GW (G0W0@r²SCAN) gives AlN2Y (P3m1, #156) (ε_[1-100] = -1.5%, uniaxial) a calculated VBM–CBM gap of 2.7 eV.
r²SCAN+SOC predicts that IrPtSn4 (P4/mmm, #123) (under biaxial strain of +1.6% in the (001) plane, other dimensions fixed) has a calculated VBM–CBM gap of 0.0 eV.
r²SCAN0 predicts that potassium hexafluorotantalate(V) (Fm-3m, #225) has a calculated VBM–CBM gap of 9.9 eV.
SCAN0 predicts that SbAs3S2Se4 (Cm) has a calculated VBM–CBM gap of 1.7 eV.
optB88-vdW gives ZrSeS4 (P2/m) a calculated VBM–CBM gap of 0.7 eV.
HSE06 gives TiSiC2 (P-4m2) (-2% uniaxial strain along [001]) a calculated VBM–CBM gap of 1.2 eV.
r²SCAN gives ordered Hf0.5Zr0.5Ta2 (F-43m, #216) a calculated VBM–CBM gap of 0.0 eV.
HSE06+D3(BJ) predicts that PtS2SnTe2 (P3m1, #156) (biaxially strained by +1% in the (0001) plane) has a calculated VBM–CBM gap of 0.0 eV.
r²SCAN+D3(BJ)+SOC predicts that Pd3TeS3Se2 (Cm) has a calculated VBM–CBM gap of 0.0 eV.
SOGGA gives HgAlSI (P3m1) a calculated VBM–CBM gap of 0.6 eV.
LDA predicts that Ag3CuLa2 (Cm, #8) has a calculated VBM–CBM gap of 0.0 eV.
HSE06 predicts that Ag2GeMgS4 (I-4, #82) has a calculated VBM–CBM gap of 2.5 eV.